Simulation summary

- dried amorphous SiO2 substrate with exposed, strained silicon sites and 1.4 × 10¹⁴ free OH groups per cm², O atom (in C5HF6O2; bonded to C, and to Si of the surface) of reacted hexafluoroacetylacetone (enol) (split into C5HF6O2 (on Si) and H (on O)), surface coverage 0.69 nm⁻²: r²SCAN ΔSCF on r²SCAN+rVV10 geometries (remark: its lab check passed, but had no case like this; one small patch, and a learned potential made the glass; the surface is metastable, as it has a lower form; other products may be lower) E_B(O 1s) (adsorbate-free surface E_vac = 0, calibrated to one experimental line) 539.43 eV, oxygen 1s core-electron binding energy shift (ΔCEBE) from the same level in the substrate 1.26 eV, ΔBE_initial(O 1s) vs. substrate peak 1.37 eV, final-state contribution to the O 1s core-level shift relative to the substrate peak -0.11 eV
- clean m-HfO2(001), O atom (in C2H5O; bonded to C, and to 2 Hf of the surface) of reacted EtOH (split into C2H5O (on Hf) and H (on O)), surface coverage 0.95 nm⁻²: r²SCAN ΔSCF on r²SCAN+rVV10 geometries (remark: its lab check passed, but had no case like this; the surface is metastable, as it has a lower form; other products may be lower) E_B(O 1s) (adsorbate-free surface E_vac = 0, calibrated to one experimental line) 537.24 eV, oxygen 1s core-electron binding energy shift (ΔCEBE) from the same level in the substrate 1.19 eV, ΔBE_initial(O 1s) vs. substrate peak 0.57 eV, final-state contribution to the O 1s core-level shift relative to the substrate peak 0.62 eV
- hydroxylated (0001) surface of α-Al2O3 with a bridging OH density of 15.3 nm⁻², surface O atom (bonded to H and 2 Al, and to Hf of the adsorbate; donating 2 H bonds to O; 0.1 Å above the adsorbate-free surface's top heavy atom) beside the adsorbed product of the step O-H* + HfBr4 → O-HfBr3* + HBr, surface coverage 0.73 nm⁻²: HSE06 ΔSCF on r²SCAN+rVV10 geometries (remark: its lab check passed, but had no case like this; the product may have lower forms) E_B(O 1s) (adsorbate-free surface E_vac = 0, calibrated to one experimental line) 535.94 eV, oxygen 1s core-electron binding energy shift (ΔCEBE) from the same level in the substrate 1.79 eV